| crystal | symmetry | system | theory | δIS (Sn, rel. to CaSnO3 or SnO2) [mm/s] | ΔEQ(Sn) [mm/s] | Vzz at the Sn nucleus [×10²¹ V/m²] | Sn quadrupolar asymmetry parameter ηQ |
|---|---|---|---|---|---|---|---|
| Ti6RhSn2 | P-62m | 119Sn Mössbauer spectrum | DFT-r2SCAN | 1.72 | -1.55 | 18.7 | 0.00 |
| Ba2In4Ga3Sn | No. 115 | 119Sn Mössbauer resonance | DFT-r2SCAN | 2.30 | 1.09 | -13.2 | 0.00 |
| CsScSn2Cl8 | No. 147 | 119Sn Mössbauer resonance | r2SCAN+rVV10 | 4.00 | 2.01 | -24.2 | 0.00 |
| TlCuSnCl6 | No. 163 | 119Sn Mössbauer resonance | r2SCAN+rVV10 | 0.92 | -0.02 | 0.27 | 0.00 |
| Sc5Ni2Sn | No. 140 | 119Sn Mössbauer resonance | DFT-r2SCAN | 1.74 | 0.31 | -3.70 | 0.00 |
| Sr2IrSnN | No. 123 | 119Sn Mössbauer resonance | DFT-r2SCAN | 2.31 | -0.99 | 12.0 | 0.00 |
| Mg4Rh2SnGe | No. 187 | 119Sn Mössbauer resonance | DFT-r2SCAN | 1.70 | -2.37 | 28.6 | 0.00 |
| Sn2TaNbS4 | No. 187 | 119Sn Mössbauer resonance | DFT-r2SCAN | 3.08 | -1.24 | 15.0 | 0.00 |